zinc-blende GaP in F-43m, N on P's site next to interstitial H, in its lowest form at each charge
functional: r2SCAN meta-GGA
remark: not checked against measurements
defect relaxation volume in charge state -1 at E_F = E_VBM: -18.5 Å^3
ΔV_rel (q = -1, E_F = E_C): -15.5 Å^3
minimum dE_f/dε over defect orientations for biaxial tensile strain in the (001) plane, q = -1, E_F at the VBM: 112 meV/%
maximum dE_f/dε over defect orientations for biaxial tensile strain in the (001) plane, q = -1, E_F at the VBM: 125 meV/%
dE_f/dε for uniaxial stress ∥ [110] (ε > 0 in tension, q = -1, E_F = E_VBM, min. over orientations): 51 meV/%
upper limit over orientations of the formation energy vs. tensile strain slope, uniaxial stress along [110], charge -1, Fermi energy at the valence band edge: 71 meV/%

SiH2Cl adsorbed on Ir(111)
functional: optB88-vdW//rev-vdW-DF2
remark: the same calculation in rev-vdW-DF2 missed its lab check
E_form (ref. SiH4(g), HCl(g), H2(g)): -2.38 eV

In-Ga-Zn oxide (amorphous, 3:1:1 metal atomic ratio), O atom (bonded to 3 In; 2.47 Å from the defect) at an O vacancy holding two H (charge +2; as one H on metal and a hydroxyl; the missing O was bonded to 3 In; nearest metals In at 1.8 Å, In at 2.5 Å, In at 2.7 Å, Zn at 3.3 Å and In at 3.5 Å)
functional: r2SCAN meta-GGA
remark: such values missed their lab check; a learned potential made the glass
¹⁷O QCC (C_Q): 4.84 MHz
electric-field-gradient (EFG) asymmetry η: 0.54

Cl substituting for Cu at the (211) twin boundary in θ-CuAl2, solute coverage 2.71 atoms/nm²
functional: PBEsol + Landauer transport
remark: the same calculation in r2SCAN missed its lab check on pure metals' clean boundaries; may include another fault beside the boundary; the solute changed the boundary's structure; may not be converged
segregation-induced change in GB specific resistance: 0.119 fΩ m²
specific resistance (resistance × area): 0.985 fΩ m²
mean probability of electron backscattering at the interface: 49.3 %
Landauer conductance per unit area: 0.5006 ×10¹⁵ S/m²

an isolated pair of neutral S and Ir atoms, lowest electronic state found, relative to the separate atoms
functional: scalar-relativistic LDA
remark: not checked against measurements; lacks spin-orbit coupling, which matters here
potential energy of interaction with the atoms 1 Å apart: 120.7 eV
potential energy of interaction with the atoms 1.1 Å apart: 72.37 eV
potential energy of interaction with the atoms 1.2 Å apart: 41.92 eV
potential energy of interaction with the atoms 1.3 Å apart: 22.92 eV
potential energy of interaction with the atoms 1.4 Å apart: 10.94 eV
potential energy of interaction with the atoms 1.5 Å apart: 3.412 eV

4H-SiC in P63mc, C on Si's site next to Ti on Si's site, 4H polytype, charge 0, C1 symmetry, local vibrational mode: the 2nd highest of 5 found about its light atoms, mostly of atoms other than the defect's C, in a phonon gap
functional: PBEsol at r²SCAN's lattice
remark: its lab check passed, but had no case like this; the defect has a further local mode, which wasn't calculated
mode frequency (harmonic): 694 1/cm

amorphous In-Ga oxide (In:Ga = 1:2), H on metal at an O vacancy holding two H (charge 0)
functional: LAK on r²SCAN geometries
remark: such values missed their lab check, which had only other elements; a learned potential made the glass; some sites include a lasting rearrangement of the glass
absolute ²H quadrupole coupling constant C_Q, averaged over 4 sites: 0.072 MHz
smallest ²H NMR quadrupolar coupling magnitude C_Q in a set of 4 sites: 0.029 MHz
²H C_Q magnitude (max. of 4 sites): 0.101 MHz
1σ dispersion in the magnitude of C_Q (e²qQ/h) for ²H over 4 sites: 0.031 MHz

gas-phase reaction BBr3(py) → BBr3 + pyridine, py: pyridine
functional: PBE0-D3(BJ)
B-N internuclear distance to the outgoing ligand in the undissociated reactant: 1.601 Å
total Mayer-Wiberg bond order to the leaving ligand: 0.75
relaxed force constant of the cleaved bond, before cleavage: 227 N/m
Bader fragment charge of the leaving ligand before dissociation: 0.05 e
electronic dissociation energy to unrelaxed fragments: 254 kJ mol⁻¹

gaseous Sb(OH)3, name: trihydroxoantimony
functional: binary-encounter-Bethe (BEB) theory on Hartree-Fock orbitals with an ωB97M-V threshold
remark: not checked against measurements
Maxwellian EII rate coefficient at kT_e = 2 eV: 1.2e-16 m³/s
Maxwellian EII rate coefficient at kT_e = 3 eV: 1.2e-15 m³/s
Maxwellian EII rate coefficient at kT_e = 5 eV: 8.7e-15 m³/s
Maxwellian EII rate coefficient at kT_e = 10 eV: 5.1e-14 m³/s

reaction Al(CH3)(Cp)* → Al(CH3)* + (Cp)* on Al/Ni-terminated NiAl(110)
functional: rev-vdW-DF2
remark: this method missed its lab check; the saddle is mainly another motion than the bond's breaking
E_TS − E_IS, with the adsorbed reactant as initial state: 0.16 eV

single Co adatom at a triangular-microfacet step edge (B step) on the (111) face of Pt
functional: r²SCAN+rVV10
remark: the slab's magnetism may be an artefact
E_step − E_terrace (adatom at the lower step edge): -0.746 eV

gaseous BH(NMe2)2, name: bis(dimethylamino)borane
functional: binary-encounter-Bethe (BEB) theory on Hartree-Fock orbitals with an ωB97M-V threshold
remark: not checked against measurements
total electron-impact ionization cross section at 50 eV: 16.3 Å²
total electron-impact ionization cross section at 70 eV: 17.5 Å²
total electron-impact ionization cross section at 100 eV: 17.1 Å²
total electron-impact ionization cross section at 200 eV: 13.6 Å²
total electron-impact ionization cross section at 500 eV: 8.01 Å²
total electron-impact ionization cross section at 1000 eV: 4.86 Å²